Simulation summary

[PET-OMAD-S (machine-learned potential)] GaB5N3Sb3 (Cm) (remark: without LO-TO splitting): highest zone-center phonon frequency = 1159 cm⁻¹